Simulation summary

Q: What does DFT (PBEsol) give for a Si-for-Al substitution (site 3 of 3) in ordered Sc0.5Al0.5N (C2/m) (1/8 substitution)?
A: The substitutional energy is 1.6 eV.

Q: What does DFT-LDA give for a Nb-for-Ti substitution in LT-TiPtGe (1/8 substitution)?
A: The substitutional energy is 1.6 eV.

Q: What does DFT (PBEsol) give for a Sn-for-In substitution (next to 4 N) in In3AlN3P (P3m1) (1/12 substitution)?
A: The substitutional energy is 0.7 eV.

Q: What does r2SCAN meta-GGA give for Mn substituting for Ir in MoIr3 (P63/mmc) (1 in 18)?
A: The substitutional energy is 0.5 eV.

Q: What does r2SCAN+D3(BJ)-ATM give for a Sn-for-In substitution (site 1 of 5) in In5AlP4Sb2 (P1) (1/20 substitution) (remark: doubtful)?
A: The substitutional energy is 0.9 eV.

Task: estimate the vdW-DF-cx result for Sn substituting for Ga in GaB4P5 (R3m) (1 in 4) (remark: doubtful: it includes the strain energy of another functional's geometry).
Answer: substitutional energy 2.3 eV

Task: estimate the PET-OMat-S (machine-learned potential) result for a Ni-for-Si substitution in BaSi2 (P6/mmm) (1/24 substitution).
Answer: substitutional energy -1.0 eV

Q: What does r2SCAN-L give for Nb substituting for Zr in ZrPd6In (P4/mmm) (1 in 4) (remark: doubtful: it includes the strain energy of another functional's geometry)?
A: The substitutional energy is 1.4 eV.

Q: What does r2SCAN+D3(BJ) give for a Sb-for-Te substitution (site 5 of 5) in ordered Bi2S0.5Te2.5 (P1) (1/15 substitution)?
A: The substitutional energy is 1.1 eV.

Q: What does r2SCAN meta-GGA give for Hg substituting for Cd in Fr2CdSe2 (Ibam) (1 in 6)?
A: The substitutional energy is 0.9 eV.

Task: estimate the r2SCAN+rVV10 result for a Ru-for-Rh substitution in Mg5RhAg (P4/mmm) (1/4 substitution).
Answer: substitutional energy 1.4 eV

Q: What does r2SCAN meta-GGA give for a Ti-for-Mg substitution in zinc blende MgSe (1/27 substitution)?
A: The substitutional energy is 1.4 eV.

Task: estimate the HSE06 hybrid DFT result for a Ge-for-In substitution (site 2 of 2) in In2Al3BAs6 (Cm) (1/6 substitution) (remark: doubtful: it includes the strain energy of another functional's geometry).
Answer: substitutional energy 1.1 eV

Task: estimate the MACE-MPA-0+D3(BJ) (machine-learned potential) result for a Cl-for-S substitution (site 2 of 3) in ordered ReS1.5Te0.5 (P-1) (1/18 substitution).
Answer: substitutional energy 1.0 eV

Task: estimate the r2SCAN+D3(BJ) result for Hg substituting for Al (site 1 of 2) in Ta2Ru5Al3 (P-1) (1 in 9).
Answer: substitutional energy 3.4 eV

Q: What does DFT (PBEsol) give for a P-for-N substitution in Sc2TiSnN (P4/mmm) (1/6 substitution)?
A: The substitutional energy is 2.5 eV.

Task: estimate the HSE06 hybrid DFT result for a Hf-for-Cu substitution in delafossite ScCuO2 (R-3m) (1/7 substitution) (remark: doubtful: it includes the strain energy of another functional's geometry).
Answer: substitutional energy 0.9 eV

Q: What does r2SCAN meta-GGA give for Ni substituting for Co (site 2 of 4) in Mn3Co7Pt2 (Pm) (1 in 14) (remark: doubtful: it includes the strain energy of another functional's geometry)?
A: The substitutional energy is -0.4 eV.

Q: What does r2SCAN meta-GGA give for In substituting for Sc (site 1 of 2) in Sc6SnSe5 (C2/m) (1 in 24)?
A: The substitutional energy is 2.6 eV.

Q: What does HSE06 hybrid DFT give for an Ag-for-Pd substitution (14-fold site) in Mg2Pd5P2 (P4/mmm) (1/20 substitution)?
A: The substitutional energy is 0.9 eV.

Q: What does PET-OMAD-S (machine-learned potential) give for a P-for-Ge substitution (site 2 of 8) in Ge2Si (P1) (1/16 substitution)?
A: The substitutional energy is 0.2 eV.

Q: What does HSE06 hybrid DFT give for a Cl-for-Te substitution (site 1 of 3) in Ag2SnTe3 (Fdd2) (1/12 substitution) (remark: doubtful: it includes the strain energy of another functional's geometry)?
A: The substitutional energy is 0.0 eV.

Q: What does BEEF-vdW give for a Si-for-Bi substitution (next to 3 S and 3 Te) in Bi3Sb3S4Te5 (P1) (1/6 substitution) (remark: doubtful: it includes the strain energy of another functional's geometry)?
A: The substitutional energy is 0.3 eV.

Q: What does r2SCAN+D3(BJ)-ATM give for N substituting for O in NaBa3BiO6 (R-3c) (1 in 24)?
A: The substitutional energy is 5.1 eV.